Task: estimate the rev-vdW-DF2//r2SCAN+rVV10 result for the reaction [C5H4N]H* + Hf(NMe2)4 → [C5H4N]Hf(NMe2)3* + HNMe2 (Hf(NMe2)4 = tetrakis(dimethylamido)hafnium) at a full inhibitor layer of pyridine (bound by pyridine → C5H4N* + H*; 2.0 per nm²) on amorphous MoO3 with 4.1 × 10¹⁴ OH/cm² (model of Mo native oxide) (1.46 nm² of surface per supercell) (remark: not checked against measurements; from a constrained structure, not a true saddle; its electronic state is in doubt; one patch of a glass that a learned potential made).
Answer: transition-state energy (relative to the separated reactants) -0.77 eV and activation barrier (from the adsorbed state) 0.15 eV